MgZnO2 in P4/mmm, (110) surface, 6.4 Å film | GGA-PBEsol | E_vac − E_VBM: 4.5 eV
Sn2GeSe6 in P-31m, sheet, 1 layer | PBE+D3(BJ) | E_vac − E_VBM: 5.8 eV
CaRb2H4, slab cut parallel to the (001) plane, with a thickness of about 15 Å | rev-vdW-DF2 | E_vac − E_VBM: 4.2 eV
bulk Janus 3R-MoSSe, two-dimensional (2D) nanosheet, 2 ML | r²SCAN+rVV10 (remark: doubtful) | E_vac − E_VBM: 6.0 eV
ZrHfSe4(010) in P2_1/m, #11, 5.9 Å slab | r²SCAN | E_vac − E_VBM: 5.2 eV
beta-trigermanium tetranitride(0001), 6.2 Å slab | DFT-LDA | E_vac − E_VBM: 6.3 eV
cubic diamond (carbon), (110) slab, d_slab = 8.8 Å, hydrogen termination | PBE0@PBE | E_vac − E_VBM: 4.0 eV
LaAlO3 in I4/mcm, (100) surface, 10.8 Å film | GGA-PBE | E_vac − E_VBM: 6.1 eV
Ge2N2O, slab cut parallel to the (110) plane, ~9 Å thick, outermost N replaced by As | r²SCAN | E_vac − E_VBM: 5.6 eV
Sn2CdO3(100) in C2/m, #12, 4.6 Å slab | vdW-DF-C09 | E_vac − E_VBM: 4.3 eV
indium oxide chloride in Pmmn, #59, two-dimensional (2D) nanosheet, 2 ML | HSE | E_vac − E_VBM: 8.7 eV
SnPdTh(110) in F-43m, #216, 14.2 Å slab | r²SCAN | E_vac − E_VBM: 3.5 eV
MgZrO3 in R3c, (11-20) surface, 5.3 Å film | GGA-PBE | E_vac − E_VBM: 6.3 eV
ScYCl6 in R3, #146, two-dimensional (2D) nanosheet, 2 ML | DFT-LDA (remark: doubtful: the reference from which the result counts may be unsound) | E_vac − E_VBM: 8.4 eV
WTiO5(100) in Pmn2_1, #31, 3.8 Å slab | GGA-PBE | E_vac − E_VBM: 7.0 eV
Ta2O5 in Cmmm, (010) surface, 13.1 Å film | AM05 | E_vac − E_VBM: 5.3 eV
3R-MoSe2 in R3m, sheet, 1 layer | r²SCAN+D3(BJ) | E_vac − E_VBM: 5.5 eV
GaIn3Te4(100) in I-42m, #121, 8.3 Å slab | GGA-PBEsol | E_vac − E_VBM: 5.0 eV
AgScP2S6 in P-31c, #163, two-dimensional (2D) nanosheet, 1L nanosheet | HSE | E_vac − E_VBM: 6.8 eV
Cd2MgSeTe2(11-20) in P3m1, #156, 6.8 Å slab | DFT-LDA | E_vac − E_VBM: 5.7 eV
hafnium titanate(100) in Pmn2_1, #31, 7.8 Å slab | GGA-PBEsol | E_vac − E_VBM: 7.4 eV
InGaNAs in P3m1, (11-20) surface, 7.6 Å film | GGA-PBE | E_vac − E_VBM: 5.1 eV
PtK2C2(11-20) in P-3m1, #164, 7.6 Å slab | TPSS | E_vac − E_VBM: 2.5 eV
theta-aluminum(III) oxide(100), 11.6 Å slab | PBE+D3 | E_vac − E_VBM: 6.9 eV